Computed values

crystal, space group, system, method, density of states within about 0.2 eV of the Fermi level [states/eV per atom]
Sc4BBi2, I4/mmm, "(001) surface, 22.4 Å film", DFT-PBEsol, 0.732